DFT results

cobalt monosilicide (P63/mmc, hexagonal) by SevenNet-0 (machine-learned potential) → energy relative to the P213 structure 522.2 meV/atom